First-principles data

We ran DFT-LDA on half-Heusler ScPtSb and found that its hole mass (harmonic mean over directions) is 0.172 m_e.

We ran LAK on SnGeSiS6 [Cc] (remark: doubtful) and found that its hole mass (harmonic mean over directions) is 1.325 m_e.

We ran GGA-PBEsol on Sr2SnZrO6 [I4/m, tetragonal] (remark: doubtful) and found that its hole mass (harmonic mean over directions) is 2.381 m_e.

We ran GGA-PBEsol on Ga3AlO6 [R3, rhombohedral] (+3.6% uniaxial strain along [11-20], other dimensions held) (remark: doubtful) and found that its hole mass (harmonic mean over directions) is 1.462 m_e.

When tetragonal YOCl [P4/nmm] (+3% biaxial strain in the (001) plane) is calculated with GGA-PBE, the hole mass (harmonic mean over directions) is 1.053 m_e.

We ran GGA-PBE on perovskite KZnF3 [Pm-3m] (-1% uniaxial strain along [001]) (remark: doubtful) and found that its hole mass (harmonic mean over directions) is 1.104 m_e.

When AsAlO3 [R3m, rhombohedral] (at 3 GPa) is calculated with PBEsol+D3(BJ), the hole mass (harmonic mean over directions) is 1.323 m_e.

We ran GGA-PBEsol on SnSi3O8 [C2/m, monoclinic] (at 6 GPa) and found that its hole mass (harmonic mean over directions) is 1.281 m_e.

We ran GGA-PBE on CsLaAl2As2 [Pm, monoclinic] and found that its hole mass (harmonic mean over directions) is 0.360 m_e.

We ran GGA-PBE on a sheet of GeS (remark: doubtful) and found that its hole mass (harmonic mean over directions) is 0.374 m_e.

We ran SCAN on Al3GaSb2As2 [Cmm2, orthorhombic] (+3.6% biaxial strain in the (001) plane, other dimensions held) and found that its hole mass (harmonic mean over directions) is 0.117 m_e.

We ran SCAN on H2HgSiO4 [Pmc21, orthorhombic] and found that its hole mass (harmonic mean over directions) is 1.604 m_e.

When Cs3AlO3 [P21/c, monoclinic] (+4.5% shear strain between [100] and [010]) is calculated with GGA-PBEsol (remark: doubtful), the hole mass (harmonic mean over directions) is 5.385 m_e.

We ran rev-vdW-DF2 on h-BN [P63/mmc] (at 0.5 GPa) (remark: doubtful) and found that its hole mass (harmonic mean over directions) is 0.943 m_e.

When 2H-AlP (-2.4% biaxial strain in the (11-20) plane) is calculated with DFT-LDA, the hole mass (harmonic mean over directions) is 0.493 m_e, the energy relative to the unstrained cell is 12.69 meV/atom and the mean in-plane stress, positive in tension is -4.132 GPa.

When cubic Rb2SiF6 (+0.5% uniaxial strain along [001]) is calculated with GGA-PBEsol (remark: doubtful), the hole mass (harmonic mean over directions) is 8.070 m_e.